Simulation summary

[r2SCAN meta-GGA] NiSe in R-3m, sheet, 1 layer (remark: doubtful: it includes the strain energy of another functional's geometry): formation enthalpy = -0.3 eV per atom